r2SCAN predicts that an O atom (bonded to 1 In and 2 Ga; 2.98 Å from the defect) at an O vacancy holding one H (charge +1; as H on metal; the missing O was bonded to 2 In and 1 Ga; nearest metals Ga at 1.9 Å, In at 2.4 Å, In at 2.9 Å, Zn at 3.3 Å and Zn at 4.0 Å) in a-InGaZnO4 at a low density of 4.75 g/cm³ (remark: not checked against measurements; a learned potential made the glass; without the cell's charged background, about 0.2 eV higher per unit of positive charge; with the core hole its sign may differ) has a ΔE_B(O 1s, initial state) with respect to the pristine-film O average of 0.34 eV and a defect-induced initial-state shift in the O 1s binding energy of the same atom of 0.52 eV.